When extra H atom at an interstitial site near the amorphous HfO2/amorphous SiO2 interface (0.1 Å inside a-HfO2 from interface 1, coordinated by 1 O (q = +1) or 1 Si (q = -1)) is calculated with TASK (remark: one site in one model; a metastable level in HSE06; includes a wider rearrangement of the stack; the H stays a proton, with its electrons on the stack's own atoms; not converged with the cell's size; the same calculation in HSE06 missed its lab check), the 0/-1 CTL referenced to the VBM of amorphous HfO2 is 1.35 eV.